DFT results

Crystal; Symmetry; Method; Remark; Result
tetragonal CdCu2Se4Si(001) slab; No. 121; the study of adsorption in HSE06+D4 (starting from r2SCAN's structures); -; ΔE_C* (HSE06+D4) 4.86 eV
orthorhombic AuPbPd(130) slab; No. 63; the study of adsorption in HSE06+D4 (starting from r2SCAN's structures); -; "ΔE_C* (HSE06+D4) 4.437 eV; E_ads of CH3 (HSE06+D4) 1.05 eV; E_ads(C) − E_ads(CH3) (HSE06+D4) 3.38 eV"
cubic In3MgPd2(100) slab; No. 227; the study of adsorption in HSE06+D4 (starting from r2SCAN's structures); -; "ΔE_C* (HSE06+D4) 4.033 eV; E_ads of CH3 (HSE06+D4) 0.61 eV; E_ads(C) − E_ads(CH3) (HSE06+D4) 3.42 eV"
chalcopyrite As2BeSn(110) slab; -; the study of adsorption in HSE06+D4 (starting from r2SCAN+rVV10's structures); -; ΔE_C* (HSE06+D4) 3.84 eV
orthorhombic SiSr2(001) slab; -; the study of adsorption in HSE06+D4 (starting from r2SCAN+rVV10's structures); at this coverage; ΔE_C* (HSE06+D4) 3.01 eV
alpha-Li2O(111) slab; -; the study of adsorption in HSE06+D4 (starting from r2SCAN's structures); -; ΔE_C* (HSE06+D4) 5.27 eV
orthorhombic Pd2Se(111) slab; No. 62; the study of adsorption in HSE06+D4 (starting from r2SCAN's structures); -; ΔE_C* (HSE06+D4) 2.69 eV